Computed values

Crystal	Symmetry	Functional	Computed lowest direct band-gap energy E_dir [eV]	experimental value
ZnSe	P4/nmm, No. 129	GW (G0W0@LDA)	2.358	ZnSe (F-43m): band gap 2.6 eV (300 K)